DFT results

When ordered GaP<sub>0.875</sub>Sb<sub>0.125</sub> (space group I-42m) is calculated with HSE06, the calculated min. direct gap is 1.931 eV.

We ran vdW-DF-cx on Be3ZnSTe3 (space group R3m) and found that its calculated bandgap is 1.68 eV.

Experiment gives Mg3N2 (anti-bixbyite, Ia-3) a band gap of 2.8 eV. When anti-La2O3-type magnesium nitride is calculated with HSE06, the calculated bandgap is 2.83 eV.

We ran r2SCAN-L on Zr3Co2PdAl3 (space group P-62m) and found that its volume is 16.3 A^3/atom.

When AlGa<sub>4</sub>PAs<sub>4</sub> (space group R3m) is calculated with HSE06, the calculated bandgap is 1.74 eV.

When Nb<sub>6</sub>Pd<sub>7</sub> (space group R-3m) is calculated with r2SCAN+rVV10, the DOS near E<sub>F</sub> (about ±0.4 eV) is 1.018 states/eV per atom.

We ran PBEsol+U+D3(BJ) on YSc<sub>2</sub>ZnN (space group P4/mmm) and found that its DOS near E<sub>F</sub> (about ±0.2 eV) is 0.823 states/eV per atom, its arithmetic mean of the Voigt and Reuss shear moduli is 75.86 GPa, its VRH Young's modulus is 185.1 GPa, its elastic modulus C<sub>11</sub> is 212.9 GPa, its elastic modulus C<sub>12</sub> is 81.88 GPa and its elastic modulus C<sub>13</sub> is 39.38 GPa.

When MgScTa (space group I4mm) is calculated with r²SCAN, the crystal density is 6.634 g/cm³, the avg. NN distance r<sub>NN</sub> is 2.930 Å, the unit-cell edge length a is 2.930 Å, the lattice parameter c is 14.59 Å and the average of the 12 shortest interatomic distances from the Ta site is 3.039 Å.

We ran r2SCAN+D3(BJ) on TaPt2Se3Te3 (space group Cm) (at 2 GPa) and found that its volume is 23.5 A^3/atom.

We ran vdW-DF-cx on Pd<sub>4</sub>Cd<sub>3</sub>Al (space group I4/mmm) and found that its DOS near E<sub>F</sub> (about ±0.2 eV) is 0.366 states/eV per atom.

When ordered Ge<sub>0.5</sub>Si<sub>0.5</sub>O<sub>2</sub> (space group C222<sub>1</sub>) is calculated with PBEsol, the calculated bandgap is 4.34 eV.

We ran rVV10 on C7H11NO5 (space group P-1) (+2% uniaxial strain along [010], other dimensions held) and found that its energy difference ΔE with respect to the unstrained lattice is 0.251 meV atom⁻¹ and its uniaxial tensile stress (negative in compression) is 0.458 GPa.

When Zr<sub>3</sub>Nb<sub>3</sub>Ge<sub>2</sub>Si (space group P-62m) is calculated with SevenNet-0 (machine-learned potential), the bulk modulus is 150 GPa.

When NaCaP (space group F-43m) is calculated with MS2, the electron effective mass m* is 0.63 mₑ.

When La<sub>6</sub>SbBi<sub>5</sub> (space group C2/m) (ε = +1.5% along [100], all other strain components zero) is calculated with MACE-MPA-0 (machine-learned potential), the energy difference ΔE with respect to the unstrained lattice is 2.240 meV atom⁻¹ and the uniaxial tensile stress (negative in compression) is 1.281 GPa.

When ordered Co<sub>2</sub>Si<sub>0.5</sub>Ge<sub>0.5</sub> (space group Pmc2<sub>1</sub>) (in the unit cell of Ru<sub>4</sub>SiGe) is calculated with HSE06, the net magnetization is 1.08 μ_B/atom.